Computed values

| Compound | Space group | System | Functional | Quadrupolar coupling constant CQ of ¹¹⁵In [MHz] | Atomic spin population (Voronoi partitioning) [electrons] |
|---|---|---|---|---|---|
| bixbyite In2O3 | Ia-3 | Ga on In's site next to interstitial O, charge +1, spin 1/2, on the In site with 6 O at a mean 2.19 Å, about C1 symmetry, nucleus: In with 5 O at 2.07 to 2.20 Å, 2.96 Å from the atom with the most spin | PBEsol on HSE06 geometries | -132 | 0.004 |